TiFe4Co4 (space group I4/mmm), (332) surface by r²SCAN -> work function 4.12 eV
Pt2AuAl (space group P4/mmm), (103) surface by r²SCAN -> work function 5.13 eV